First-principles data

[PBEsol+SOC] cubic PtRh3Al4 (Im-3m): density of states within about 0.2 eV of the Fermi energy = 0.541 states/eV per atom
[r2SCAN] tetragonal Na4SO5 (I4): calculated min. direct gap = 2.689 eV
[PBEsol] trigonal Cu2Ag7 (P-31m), under 6 GPa pressure: mean atomic volume = 15 Å^3/atom
[GAM] rhombohedral Ge5SSe3Te (R3m) (remark: doubtful: it includes the strain energy of another functional's geometry): formation enthalpy = 0.0 eV atom⁻¹
[PET-OMat-S (machine-learned potential)] tetragonal Hf2MnIn (P4/mmm) (remark: without LO-TO splitting): highest optical phonon frequency at Γ = 190 1/cm
[LDA] orthorhombic ordered In0.5Al0.5Te (Pnma): formation enthalpy = -0.3 eV atom⁻¹
[r2SCAN] rhombohedral B2Al5As4P3 (R3m): formation enthalpy = -0.4 eV atom⁻¹
[PBEsol] orthorhombic CdMnOS (Pmmn), spin spiral, turn angle 90°: average distance from each atom to its closest neighbor = 2.293 angstrom